Simulation summary

compound	space group	system	method	remark	result
wurtzite Al0.83Sc0.17N with O on 12.5% of the anion sites and compensating vacancies on 4.17% of the cation sites	-	stress-free, one quasi-random Al38Sc8N42O6 cell, single domain	r²SCAN	not checked against measurements	elastic constant C11 320 GPa; elastic constant C12 132 GPa; elastic constant C13 119 GPa; elastic constant C33 251 GPa; elastic constant C44 102 GPa
zinc-blende ZnS(110), with one H2S for each top Zn, a third of them split into SH and H	-	etch step *Zn + *SH + HBr(g) → *Zn-Br + H2S(g) (HBr turning SH into H2S), surface unit cell of 1.22 nm²	r²SCAN+rVV10	the reference surface relaxed to a lower form; the saddle covers only part of the step	Zn-Br distance at the transition state (a bond that the reaction forms) 2.77 Å; S-H distance at the transition state (a bond that the reaction forms) 1.40 Å; Br-H distance at the transition state (a bond that the reaction breaks) 2.14 Å; S-Zn distance at the transition state (a bond that the reaction breaks) 2.41 Å; lower bound on the transition state's imaginary frequency 48 cm-1
Sn at the Σ5 (210)[001] symmetric tilt boundary in body-centred cubic Mo	-	replacing Mo, 1.13 solute atoms per nm²	PBEsol + Landauer transport	the same calculation in r2SCAN missed its lab check on pure metals' clean boundaries; may not be converged	specific resistance added to the clean boundary's 0.043 fΩ m²; specific resistance 0.950 fΩ m²; mean electron reflection probability 54.3 %; Landauer conductance per area 0.5719 ×10¹⁵ S/m²
Mo interstitial in a-AlN	-	midgap Fermi level	r²SCAN+rVV10 on r²SCAN geometries	not checked against measurements; a learned potential made the glass	most stable charge state 1 e
gaseous Ir(O2CH)2	-	name: bis(formato)iridium	ωB97M-V//ωB97X-D3(BJ)	not checked against measurements; a ground state's spin is unsure	adiabatic electron affinity 1.46 eV; anion vertical detachment energy 1.56 eV
scission of the Si-N bond of Si(NH2)(OH)2-N(SiH3)2 (a Si3N4 model cluster) by HF2⁻ in aqueous solution	-	3 added explicit waters, c(etchant) = 1 mol/L, associative path instead of the lowest path located	ωB97M-V/SMD//B3LYP-D4	this method missed its lab check; ωB97M-V's Si-N barriers are far below those from measured etch rates	Gibbs energy barrier at 25 °C (largest rise from the reactants or any minimum reached first) 63.9 kJ/mol
gaseous Al(SH)	-	name: (sulfanyl)aluminium	binary-encounter-Bethe (BEB) theory on Hartree-Fock orbitals with an ωB97M-V threshold	not checked against measurements	electron-impact ionization rate coefficient (Maxwellian electrons, kT = 2 eV) 6.7e-16 m³/s; electron-impact ionization rate coefficient (Maxwellian electrons, kT = 3 eV) 4.1e-15 m³/s; electron-impact ionization rate coefficient (Maxwellian electrons, kT = 5 eV) 2e-14 m³/s; electron-impact ionization rate coefficient (Maxwellian electrons, kT = 10 eV) 7.9e-14 m³/s
theta-Al2O3	-	Ga(i) migration, path: the lowest for long-range travel along one line, charge +1	HSE	a rival form or path lies close; not checked against measurements	migration volume (positive if pressure raises the barrier) -1.6 Å³; slope of the migration barrier with tensile biaxial strain in the (001) plane -59 meV/%; slope of the migration barrier with tensile strain under uniaxial stress along [100] 16 meV/%
amorphous Ru65O35	-	melt-quenched, atoms at rest	r²SCAN + Kubo-Greenwood on PBEsol geometries	this method missed its lab check on glasses; not fully relaxed; a learned potential made the glass	residual resistivity 172 μΩ cm
the gas-phase dissociative electron attachment e⁻ + IrOCl4 → IrCl4⁻ + O	-	-	CCSD(T)//ωB97X-D3(BJ)	not checked against measurements; a large triples correction	thermochemical threshold energy at 0 K -1.52 eV
α-In2Se3 homobilayer (both tetrahedrally coordinated sides at the interface) switching from AcBbA BcCaB to AcBbA CaAbC by interlayer sliding	-	at 0.5 GPa vertical pressure, sites listed from the bottom up, capitals for anions	optB86b-vdW	not checked against measurements; a layer's own planes slip at some shifts, so it may keep its form only by symmetry; sensitive to the choice of valence shells; a change to the β form may be easier than sliding	sliding barrier 27.01 meV per unit cell; sliding barrier per area 1.904 meV/Å²
a-HfO2 surface after ligand exchange of 3.3 OH/nm² by Cl, starting from 6.7 OH/nm²	-	reaction OH(surface) + 1/2 Cl2(g) → Cl(surface) + 1/2 O2(g) + 1/2 H2(g), surface unit cell of 1.20 nm²	rev-vdW-DF2//r²SCAN+rVV10	not checked against measurements; a rebuilt layer, which a real surface needn't reach; one patch of a glass that a learned potential made	mean reaction energy (from zero up to this coverage) 1.19 eV
cubic SnCdLi2	Fm-3m	after r2SCAN structural relaxation	r²SCAN with spin–orbit coupling	the lattice has imaginary phonons at 295 K in one or more functionals	product ρλ of resistivity and mean free path (constant mean free path) 13.4 ×10⁻¹⁶ Ω m²
SiOCH, modeled as methylated amorphous SiO2 with 2.8 Si-CH3 and 1.4 OH per nm²	-	reaction C2H3O2* + H2O → AcOH + OH* at a full inhibitor layer of acetic acid (bound by AcOH + OH* → C2H3O2* + H2O; 0.7 per nm²), 1.45 nm² surface unit cell	r²SCAN+rVV10	one patch of a glass that a learned potential made; the slab may have a lower form	length of the new O-Si bond in the product 1.62 Å
elementary step acac* → CH3CCHC(CH3)O* + O* on Al3Sc(111) terminated by both Al and Sc	-	acac: acetylacetonate	rev-vdW-DF2	this method missed its lab check	activation barrier from the adsorbed reactant 0.28 eV
cubic BAs	-	yttrium on the boron site (YB), uncharged defect, yttrium relaxed away from the ideal site, effectively an interstitial with an adjacent vacancy	PBEsol (partly with r²SCAN force constants) + T-matrix and Boltzmann transport	the same calculation in r2SCAN missed its lab check; rough, as it's largely extrapolated to long waves; from a small supercell, whose images affect the defect strongly	lattice thermal conductivity at 300 K (1e21 defects/cm³) 30.9 W/(m K)
fluorinated anatase TiO2(001), with 4.7 terminal F per nm²	-	surface O atom (bonded to 3 Ti; 3.4 Å below the surface's top heavy atom; one of 6 alike)	r²SCAN+rVV10	the real surface's full reconstruction is left out	shortest bond length O-Ti 1.94 Å; longest bond length O-Ti 2.02 Å
gas-phase protolysis MoO2Cl2 + HN(CH3)2 → MoO2(N(CH3)2)Cl + HCl	-	-	transition-state theory with Eckart tunneling on CCSD(T)//ωB97X-D3(BJ)	the same calculation in ωB97M-V missed its lab check on rates; its basis overbinds saddles with such heavy atoms, so the barrier is probably too low	log10 of the rate constant in cm³ molecule⁻¹ s⁻¹ (100 °C, high-pressure limit) -19.8; log10 of the rate constant in cm³ molecule⁻¹ s⁻¹ (200 °C, high-pressure limit) -18.7; log10 of the rate constant in cm³ molecule⁻¹ s⁻¹ (300 °C, high-pressure limit) -17.9; log10 of the rate constant in cm³ molecule⁻¹ s⁻¹ (400 °C, high-pressure limit) -17.4
amorphous InGaZnO4 surface with OH at an areal density of 6.9 nm⁻²	-	surface Ga atom (bonded to 5 O; 4.4 Å below the adsorbate-free surface's top heavy atom) beside reacted H2S (split into SH (on Zn) and H (on O)), areal coverage of 0.86 per square nanometer	HSE06 ΔSCF on r²SCAN+rVV10 geometries	its lab check passed, but had no case like this; one small patch, and a learned potential made the glass; the surface is metastable, as it has a lower form; its calibration, in a metal, may not carry over; other products may be lower	core-level Ga 2p3/2 binding energy (from the vacuum level of the adsorbate-free surface, calibrated to one measured line) 1121.99 eV
gas-phase reaction Ir(EtCp)(chd) → Ir(EtCp) + chd	-	chd: 1,3-cyclohexadiene	CCSD(T)//PBE0-D3(BJ)	not checked against measurements	bond dissociation enthalpy at 298 K 469.5 kJ/mol
amorphous In-Ga-Zn oxide (In:Ga:Zn = 2:1:1)	-	Ga atom (bonded to 4 O at 1.80 to 1.93 Å) (the higher in coupling of 2 such), defect-free, quenched sample 5	r²SCAN with semicore states	such values missed their lab check; a learned potential made the glass	quadrupole coupling C_Q of ⁷¹Ga 24.7 MHz
decomposition of adsorbed OH to H and O adatoms over aluminum-terminated gamma-TiAl(110)	-	-	RPBE//rev-vdW-DF2	-	activation barrier from the adsorbed reactant 0.67 eV
CH3COOH on the clean Ru(0001) surface	-	non-dissociative adsorption, θ = 0.99 nm⁻²	rev-vdW-DF2	-	shortest bond from adsorbate O to surface Ru 2.15 Å
gaseous SnCl2(thf)	-	name: dichloro(tetrahydrofuran)tin	r²SCAN-D4//ωB97X-D3(BJ)	not checked against measurements	vertical ionization energy 8.88 eV; adiabatic ionization energy 8.39 eV; adiabatic electron affinity (the anion is in loosely held pieces) 1.10 eV; anion vertical detachment energy (the anion is in loosely held pieces) 1.99 eV
monoclinic (P21/c) ZrO2 with Ga on 6.25% of the cation sites and compensating vacancies on 1.56% of the O sites	-	stress-free, one quasi-random Zr30Ga2O63 cell	r²SCAN	not checked against measurements	mean optical permittivity 4.77
Si(110), with one H on each top Si atom	-	etch step (*Si)(*SiH)2SiH + CF3(g) → (*Si)(*SiH)2Si• + CHF3(g) (CF3• taking H), 1.25 nm² cell	transition-state theory on RPBE//r²SCAN+rVV10	r2SCAN+rVV10 missed its lab check on barriers; semilocal DFT tends to lower or remove radicals' barriers	log10 of the rate of crossing the barrier in s⁻¹ (from the gas at 1 Torr, per free site, 25 °C) 0.5; log10 of the rate of crossing the barrier in s⁻¹ (from the gas at 1 Torr, per free site, 250 °C) 1.4; log10 of the rate of crossing the barrier in s⁻¹ (from the gas at 1 Torr, per free site, 600 °C) 2.0
wurtzite AlN with Gd on 33.3% of the cation sites	-	(0001) film at +2% biaxial strain, one quasi-random Al32Gd16N48 cell, uniform polarization reversal through the layered hexagonal structure	DFT-LDA	the same calculation in r2SCAN+rVV10 missed its lab check; real films switch at far lower fields	intrinsic coercive field from the path's steepest slope (forward) 24.3 MV/cm; intrinsic coercive field from the path's steepest slope (backward) 24.7 MV/cm
aqueous-phase ligand exchange equilibrium [Ir(H2O)6]³⁺ + NH3 ⇄ [Ir(NH3)(H2O)5]³⁺ + H2O	-	-	LC-ωPBE-D3(BJ)/SMD//B3LYP-D4 with no outer waters	the same calculation in ωB97M-V/SMD missed its lab check; the method's mean absolute error on like measurements is 8.8 log units	log10 of the binding constant at 25 °C 16.2
initially clean Al(111) after adsorption of 10.9 O atoms per nm²	-	removal of one surface atom as AlO(g), surface unit cell of 0.83 nm²	rev-vdW-DF2//r²SCAN+rVV10	not checked against measurements; an upper bound	removal energy (at the easiest site found, with any ligands taken from the surface) 6.19 eV
homogeneous gas-phase silylation step TiI4 + SiH2Cl2 → Ti(SiHCl2)I3 + HI	-	-	r²SCAN-D4//ωB97X-D3(BJ)	not checked against measurements	reaction enthalpy at 298 K 164.4 kJ/mol
Lu-doped tetragonal (P42/nmc) HfO2 with Lu on 18.8% of cation sites and compensating vacancies on 4.69% of O sites	-	unstressed, disorder represented by a single Hf26Lu6O61 quasirandom cell	r²SCAN	the same calculation in r2SCAN+rVV10 missed its lab check; the tetragonal cell is distorted, and is tetragonal only on average; nearer to cubic than to tetragonal	mean static permittivity (at fixed strain) 27.9; lowest principal static permittivity (at fixed strain) 24.1; middle principal static permittivity (at fixed strain) 29.4; highest principal static permittivity (at fixed strain) 30.1
CH4(ads) on the mixed Ni–Si termination of NiSi(010) (unit cell edges b < a < c)	-	-	detailed balance with unit sticking on r²SCAN+rVV10//rev-vdW-DF2	the same calculation in rev-vdW-DF2 missed its lab check on binding energies	log10 of the desorption rate constant in s⁻¹ (200 °C) 11.2; log10 of the desorption rate constant in s⁻¹ (300 °C) 11.3; log10 of the desorption rate constant in s⁻¹ (400 °C) 11.3